Q: What does HSE give for ZrSeS2 (P21/m, no. 11)?
A: The calculated band gap is 1.2 eV.

Task: estimate the r²SCAN result for Y4Zn3In(01-15) (R-3m, no. 166).
Answer: γ_surf 1.2 J m-2

Q: What does r2SCAN+rVV10 give for SrPd2In (P63/mmc)?
A: The net magnetic moment μ is 0.0 μB/atom.

Task: estimate the a search for surface states (r2SCAN) result for OsSbTe (P21/c, no. 14) (remark: may differ on a face or cut of like energy).
Answer: calculated extent of unoccupied surface states into the band gap 0.43 eV, calculated extent of occupied surface states into the band gap 0.30 eV and calculated part of the energy gap Eg taken up by surface states 0.73 eV

Q: What does HSE give for GdMn2O5 (Pbam, no. 55)?
A: The calculated minimum direct energy gap is 3.09 eV.

Task: estimate the RPBE result for Ti3O3N2(110) (Cmcm, no. 63).
Answer: energy of hydrogen adsorption with the revised Perdew–Burke–Ernzerhof (RPBE) functional -0.26 eV

Task: estimate the r²SCAN result for the (131) surface of Ti6C5 (C2/m).
Answer: γ_surf 2.0 J m-2

Q: What does r²SCAN give for YMnCo3B (P6/mmm, no. 191)?
A: The largest site-resolved magnetic moment is 3.42 Bohr magnetons, the net magnetization is 0.00 T, the absolute value of the spin polarization at EF is 0.00 % and the ferromagnetic stabilization energy relative to the lowest competing magnetic order is -15 meV per magnetic atom.

Task: estimate the the study of a defect (r2SCAN+rVV10, against HSE06's band edges, with one trapped carrier's self-interaction removed) result for an Au-for-Zn substitution in Mg2CdZn2Te5 (I-4m2, no. 119).
Answer: defect formation energy E_f (EF at midgap, most favorable chemical potentials) 0.43 eV and ΔHf of the defect at EF = E_VBM + Eg/2 on its energetically preferred site, in its most favorable growth limit 0.43 eV

Task: estimate the r²SCAN result for HfZr4C4 (P-1, no. 2).
Answer: net magnetic moment μ 0.0 μB/atom

Task: estimate the r²SCAN result for SmIr2B2 (Fddd, no. 70).
Answer: rigidity modulus 53 GPa and modulus of elasticity 147 GPa

Task: estimate the r2SCAN+rVV10 result for AgFeMo2O8 (C2/c, no. 15).
Answer: net magnetic moment μ 0.0 μB/atom

Q: What does r2SCAN+rVV10 give for LaNi4Bi12 (Im-3, no. 204)?
A: The net magnetic moment μ is 0.0 μB/atom.

Task: estimate the B3LYP result for Cd11Pt(CN2)12 (C2/m, no. 12) (remark: the magnetic order is undecided).
Answer: net magnetic moment μ 0.0 μB/atom

Q: What does r²SCAN give for Nb4ZnSi(211) (P4/mcc, no. 124)?
A: The E_vac − EF is 4.2 eV.

Task: estimate the r²SCAN result for PdGe15Te8Se8 (P1, no. 1).
Answer: ΔEf -0.1 eV/atom

Task: estimate the RPA, on RPBE's structures result for PtGe2(101) (Pnnm, no. 58) (sites: 1).
Answer: ΔE_O* (RPA) 0.06 eV, ΔE_ads of CO at the RPA level -0.60 eV and RPA adsorption energy of O relative to that of CO 0.66 eV

Task: estimate the r²SCAN result for CaTm2S4 (Pnma) (remark: 4f moments left out).
Answer: net magnetic moment μ 0.0 μB/atom

Task: estimate the r²SCAN result for Ce2NBr (P63/mmc).
Answer: mean atomic volume 22 Å³/atom

Task: estimate the r²SCAN result for PtAg5 (C2/m, no. 12).
Answer: crystal density 12.08 g/cm^3, energy relative to the most stable decomposition products 11 meV per atom, cohesive energy Ec 3.36 eV/atom and D(EF) 0.29 per eV per atom

Task: estimate the r2SCAN+rVV10 result for HfMoSb4 (Cm, no. 8).
Answer: K0 101 GPa

Task: estimate the r2SCAN+rVV10 result for BaCuSb2(112) (P4/nmm, no. 129).
Answer: γ_surf 0.7 J m-2

Q: What does r2SCAN+rVV10 give for LiPrP (P63/mmc) (remark: 4f moments left out)?
A: The largest site-resolved magnetic moment is 0.19 Bohr magnetons, the net magnetization is 0.11 T, the absolute value of the spin polarization at EF is 13 % and the ferromagnetic stabilization energy relative to the lowest competing magnetic order is 23 meV per magnetic atom.

Q: What does r2SCANh give for NaCu23Ta8Se32 (P-42m, no. 111)?
A: The mean atomic volume is 24 Å³/atom.

Q: What does r²SCAN give for the (311) surface of Ag4Al7 (C2/m)?
A: The E_vac − EF is 4.3 eV.

Q: What does r2SCAN+rVV10 give for La4Bi2S9 (Pnma, no. 62)?
A: The crystal density is 5.67 g/cm^3, the energy relative to the most stable decomposition products is 13 meV per atom and the cohesive energy Ec is 5.15 eV/atom.

Task: estimate the HSE06+D3 result for CuAuInGaTe4 (I-4).
Answer: mean atomic volume 29 Å³/atom

Task: estimate the r²SCAN result for Ni8ZnSi2(112) (Immm, no. 71) (no spin).
Answer: E_vac − EF 4.8 eV

Q: What does r2SCAN+rVV10 give for Zr3Si2 (P4/mbm, no. 127)?
A: The net magnetic moment μ is 0.0 μB/atom.

Experiment gives Mo2NiB2 (Immm) a density of 8.4 g/cm³.
Task: estimate the r²SCAN result for orthorhombic Mo2NiB2.
Answer: crystal density 8.85 g/cm^3, energy relative to the most stable decomposition products -24 meV per atom, cohesive energy Ec 6.16 eV/atom and D(EF) 0.35 per eV per atom

Task: estimate the r2SCAN+rVV10 result for Hf3C2N(10-12) (P-3m1, no. 164).
Answer: E_vac − EF 3.1 eV

Task: estimate the r2SCAN+rVV10 result for MgCdTeSe (R3m, no. 160).
Answer: rigidity modulus 15 GPa and modulus of elasticity 40 GPa